First-principles data

formula	space group	system	theory	remark	substitution energy [eV]
diamond cubic Si	Fd-3m	P substituting for Si, 1 in 54	PET-OMat-S (machine-learned potential)	-	0.07
Cu2Al3	I4/mmm	Cd substituting for Al (next to 8 Al and 4 Cu), 1 in 15	r2SCAN meta-GGA	-	0.76
Ti2N2ClBr	R3m	Te substituting for Cl, 1 in 4	PBE+D3(BJ)	-	2.88
hexagonal NbWS2Se2	P-6m2, hexagonal	vanadium incorporated on the Nb sublattice, 1-in-4 replacement	PBE+D3(BJ)	-	0.36
orthorhombic aluminum oxide chloride (AlOCl)	Pmmn, orthorhombic	F incorporated on the O sublattice (FO), 1-in-8 replacement	r²SCAN+D3(BJ)	-	3.42
pilsenite (Bi4Te3)	-	P incorporated on the Te sublattice (PTe) (3-fold site), 1-in-12 replacement	PBE+D3(BJ)	-	0.87
Cd5SeTe4	Cm	Sb substituting for Te (site 3 of 4), 1 in 12	optB88-vdW	doubtful: it includes the strain energy of another functional's geometry	1.70
PbSn2C3	P3m1	In substituting for Sn (site 2 of 2), 1 in 8	DFT-LDA	doubtful: it includes the strain energy of another functional's geometry	0.97
monoclinic PdNiGeSi	Pm, monoclinic	Al incorporated on the Ge sublattice (AlGe) (next to 2 Ge, 2 Ni and 4 Pd), 1-in-8 replacement	GGA-PBEsol	-	-0.53
rhombohedral ordered In1.5Al0.5O3	R3, rhombohedral	Si incorporated on the Al sublattice (SiAl), 1-in-4 replacement	MACE-MPA-0+D3(BJ) (machine-learned potential)	-	1.17
Hf2ZrC3	Immm	B substituting for C (site 2 of 2), 1 in 15	GGA-PBE	-	1.21
orthorhombic K2SbNbO6	Pmm2, orthorhombic	Na incorporated on the K sublattice (NaK), 1-in-8 replacement	GGA-PBEsol	-	0.26
InLiO	P4/mmm	Cd substituting for In, under -1.5% of biaxial strain in the (001) plane (on the ordered crystal's own axes), 1 in 8	LAK	doubtful: it includes the strain energy of another functional's geometry	0.48
monoclinic Pt3PdSi4	Pm, monoclinic	Ge incorporated on the Si sublattice (GeSi) (site 3 of 4), 1-in-16 replacement	r2SCAN meta-GGA	doubtful: it includes the strain energy of another functional's geometry	0.43
triclinic MgSi	P-1, triclinic	Pb incorporated on the Mg sublattice (PbMg) (site 2 of 3), 1-in-18 replacement	PET-OMat-S (machine-learned potential)	-	1.01
tetragonal Nb3B2	P4/mbm, tetragonal	Ta incorporated on the Nb sublattice (TaNb) (6-fold site), 1-in-18 replacement	r2SCAN meta-GGA	-	-0.01
rhombohedral ScIn2GaO6	R3, rhombohedral	Si incorporated on the Ga sublattice (SiGa), 1-in-4 replacement	MACE-MPA-0 (machine-learned potential)	-	-1.63
monoclinic TiSn2SSe5	Cm, monoclinic	Bi incorporated on the Sn sublattice (BiSn) (next to 1 S and 5 Se), 1-in-6 replacement	PBE+D3(BJ)	-	0.54
CsRbIn2Te4	C2	Se substituting for Te (site 2 of 2), 1 in 16	MACE-MPA-0 (machine-learned potential)	-	-0.30
In2AlSb3	I-4m2	Cd substituting for Al, 1 in 5	TPSS	doubtful: it includes the strain energy of another functional's geometry	0.46
B2 FeCo	Pm-3m	Al substituting for Fe, 1 in 16	GGA-PBEsol	-	-1.22
Al2CS	R3m	P substituting for C, 1 in 7	DFT-LDA	doubtful: it includes the strain energy of another functional's geometry	-1.02
A15 Nb3Ge	Pm-3n	As substituting for Ge, 1 in 8	rev-vdW-DF2	doubtful: it includes the strain energy of another functional's geometry	-0.43
tetragonal zinc chromite (ZnCr2O4)	I41/amd, tetragonal	N incorporated on the O sublattice (NO), 1-in-16 replacement	GGA-PBEsol	doubtful: it includes the strain energy of another functional's geometry	3.02
alpha-sodium metaaluminate	-	Ga incorporated on the Al sublattice (GaAl), 1-in-16 replacement	PET-MAD-S 1.6 (machine-learned potential)	-	3.10
TaNbN2	Pmm2	C substituting for N (next to 2 Nb and 4 Ta), 1 in 16	DFT-LDA	-	2.31
monoclinic Cd3Se2Te	P21, monoclinic	S incorporated on the Se sublattice (SSe) (site 1 of 2), 1-in-8 replacement	PET-OMat-S (machine-learned potential)	-	0.03
cubic tantalum metal (Ta)	Im-3m, cubic	Nb on a lattice site (NbTa), 1-in-32 replacement	GGA-PBEsol	-	-0.02
trigonal MgZn2Te3	P3m1, trigonal	Se incorporated on the Te sublattice (SeTe) (next to 4 Zn), 1-in-12 replacement	GGA-PBEsol	-	-0.32
cubic B4P3N	P-43m, cubic	Se incorporated on the P sublattice (SeP), 1-in-12 replacement	r2SCAN meta-GGA	doubtful: it includes the strain energy of another functional's geometry	2.38
trigonal Cd2ZnS3	P3m1, trigonal	Mg incorporated on the Cd sublattice (MgCd) (site 1 of 2), 1-in-8 replacement	PET-OMat-S (machine-learned potential)	-	-1.59
orthorhombic Mg6GaSb	Pmm2, orthorhombic	Si incorporated on the Sb sublattice (SiSb), 1-in-4 replacement	PET-OMat-S (machine-learned potential)	-	0.48